intermetallic LiCdGa2 in P2/m, Vac_{Li}^0 (site 2 of 2), 24 atoms/cell by DFT-PBEsol (remark: doubtful: the k-mesh, or the interpolation on it, may be too coarse) → density of states within about 0.4 eV of the Fermi level 0.322 states/eV per atom